Simulation summary

At the r²SCAN + SOC + Boltzmann transport with a constant mean free path level, NiZr₄P in P4/mcc, tetragonal (at the r2SCAN equilibrium geometry) (remark: the same calculation in r2SCAN missed its lab check) shows a single-band carrier concentration at 295 K from the absolute value of the mean R_H of 4.33 ×10²² cm⁻³ and a Hall mobility at 295 K divided by the mean free path in nm of 0.782 cm2/V·s.